First-principles data

According to r2SCAN, tantalum at the molybdenum position in Br5 Mo1 O1 Rb2 [I4mm] (substituted fraction x = 1/4) has a theoretical widest gap near the Fermi level of 1.341 eV and a theoretical gap between filled and empty levels of 1.341 eV.
At the DSH level, a neutral In interstitial in In2Al4P5Sb [P3m1] (36-atom cell) shows a theoretical widest gap near the Fermi level of 1.015 eV and a theoretical gap between filled and empty levels of 0.000 eV.
According to r²SCAN-L, LaYO3 [P-6m2] has a theoretical widest gap near the Fermi level of 1.923 eV and a theoretical gap between filled and empty levels of 1.923 eV.
At the PBEsol level, Li3 Nb1 O4 [I4̄3m] shows a theoretical widest gap near the Fermi level of 3.969 eV and a theoretical gap between filled and empty levels of 3.969 eV.